Calculated properties

rhombohedral Ba₃O₅Ti (R3c); DFT-r2SCAN; net spin moment: 0.00 μB/atom
tetragonal OSc₃Zr (P4/mmm); DFT-r2SCAN; net spin moment: 0.00 μB/atom
hexagonal ordered W₀.₅Mo₀.₅C (P-6m2); DFT-r2SCAN; net spin moment: 0.00 μB/atom
trigonal LiN₃Si₂ (P3₁); DFT-r2SCAN; net spin moment: 0.00 μB/atom